Simulation summary

According to r2SCAN+SOC, Ba2Zn4In3Sn intermetallic (P-4m2, tetragonal) has a DOS near E_F (about ±0.4 eV) of 0.390 states/eV per atom.